Computed values

When W in an interstitial position in wurtzite GaN (net spin moment: 2 μB for charge +2, 1 μB for charge +1, metastable defect configuration for charge +2) is calculated with DD-r²SCAN (remark: such values missed their lab check), the emission width at 0 K (electron capture at charge +2) is 0.28 eV.